DFT results

1. h-boron nitride in P63/mmc, no. 194, Al dopant on a B site neighboring a N-on-B antisite defect, at the measured lattice, charge -1, spin 1/2, about C1 symmetry, nucleus: N with 2 B at 1.41 Å and 1 Al at 1.80 Å, 3.4 Å from the atom with the most spin: HSE (remark: this charge is never the stable one; a lower, rearranged state exists) ¹⁴N principal hyperfine coupling constant (smallest in magnitude) 8.65 MHz, nitrogen-14 hyperfine interaction tensor eigenvalue with the middle absolute value 8.75 MHz, ¹⁴N HFC tensor principal value of greatest magnitude 16.4 MHz, core-polarization correction to the ¹⁴N Fermi-contact hyperfine coupling -2.20 MHz